Within r2SCAN+rVV10, Br8 K3 Sn1 Tl3 (R3̄m) is found to have a band centre from the valence band top (filled shells, Sn 5s) of -4.71 eV, an electrons per atom (filled shells, Sn 5p) of 1.4, an electrons per atom (filled shells, Br 4p) of 5.5 and a band centre from the valence band top (filled shells, Br 4p) of -1.89 eV.
Within r2SCAN+rVV10, Ag1 Ca1 Se4 U1 (Imma) is found to have a band centre from the valence band top (filled shells, Se 4p) of -1.67 eV.
Ag4 Ge1 Te3 (Cc) was studied in r2SCAN+rVV10, where its band centre from the valence band top (filled shells, Te 5s) equals -11.42 eV, its electrons per atom (filled shells, Te 5p) equals 4.5 and its band centre from the valence band top (filled shells, Te 5p) equals -2.88 eV.
Within r2SCAN+rVV10, Cs₂NaCmI₆ (Fm3̄m) is found to have a band centre from the valence band top (filled shells, I 5p) of -1.15 eV.